Calculated properties

formula; system; functional; ZPVE [eV]
gaseous SbCl3(thf)⁺; doublet, cation of: trichloro(tetrahydrofuran)antimony; ωB97X-D3(BJ); 3.359
gaseous As(NEt2)2(OH); name: bis(diethylamino)(hydroxy)arsine; ωB97X-D3(BJ); 8.036
gaseous Cr(CO)5(CNMe)⁺; doublet, cation of: pentacarbonyl(methyl isocyanide)chromium; ωB97X-D3(BJ); 2.439
gaseous Zr(NCO)(NMe2)3⁺; doublet, cation of: tris(dimethylamido)(isocyanato)zirconium; ωB97X-D3(BJ); 7.033